{"compound": "Ta2V", "space_group": "I4/mmm", "method": "DFT (PBEsol)", "density of states within about 0.4 eV of the Fermi level [states/eV per atom]": 1.391}
{"compound": "TiPtSe3Te", "system": "As_Te center in a sheet, 25% As doping", "method": "DFT (r2SCAN)", "density of states within about 0.4 eV of the Fermi level [states/eV per atom]": 0.165}
{"compound": "BaSr2Pt3Sb3", "space_group": "R32", "method": "LDA+SOC", "density of states within about 0.4 eV of the Fermi level [states/eV per atom]": 0.537}
{"compound": "NbWSi4", "space_group": "Cmmm", "method": "DFT (PBEsol)", "density of states within about 0.4 eV of the Fermi level [states/eV per atom]": 0.272}
{"compound": "MnP-type iron(III) phosphide", "system": "Te_P center, +4.5% biaxial strain in the (001) plane, 1/16 doping", "method": "DFT (PBEsol)", "density of states within about 0.4 eV of the Fermi level [states/eV per atom]": 0.577, "spin polarisation near the Fermi level [%]": -4.56, "net spin moment of the cell [μB]": 0.709, "largest spin moment on one atom [μB]": 0.753}
{"compound": "Cu3Ag", "space_group": "P4/mmm", "system": "Au substituting for Cu (site 1 of 2), under -2% of biaxial strain in the (001) plane, 16.7% Au", "method": "r2SCAN+D3(BJ)", "density of states within about 0.4 eV of the Fermi level [states/eV per atom]": 0.270}
{"compound": "SnW3O8", "space_group": "Immm", "method": "DFT (PBEsol)", "density of states within about 0.4 eV of the Fermi level [states/eV per atom]": 0.427, "shear modulus (Hill average) [GPa]": 92.45, "Young's modulus (Hill average) [GPa]": 245.4, "highest zone-centre vibration of the computed cell [cm⁻¹]": 811.2, "Poisson's ratio (Hill average)": 0.327, "longitudinal speed of sound in a polycrystal [km/s]": 6.112}
{"compound": "Zr2CN", "space_group": "P-6m2", "method": "DFT (PBE)", "density of states within about 0.4 eV of the Fermi level [states/eV per atom]": 0.264}
{"compound": "In2SbBi", "system": "Sn_Bi center (site 2 of 3) in a sheet, 1 out of 6", "method": "DFT (PBEsol)", "remark": "doubtful", "density of states within about 0.4 eV of the Fermi level [states/eV per atom]": 0.351}
{"compound": "NbWCN", "space_group": "Pmm2", "system": "Hf substituting for W, under -4.5% of biaxial strain in the (010) plane (on the ordered crystal's own axes), 1 in 8", "method": "DFT (PBEsol)", "density of states within about 0.4 eV of the Fermi level [states/eV per atom]": 0.201}
{"compound": "NbW3S4Se4", "space_group": "Pm", "method": "PBE+rVV10L", "density of states within about 0.4 eV of the Fermi level [states/eV per atom]": 0.252}
{"compound": "Sr2TiFeO6", "space_group": "P4/mmm", "system": "Pt substituting for Ti, 1 in 4", "method": "DFT (r2SCAN)", "density of states within about 0.4 eV of the Fermi level [states/eV per atom]": 0.087, "spin polarisation near the Fermi level [%]": 29.98, "largest spin moment on one atom [μB]": 3.230}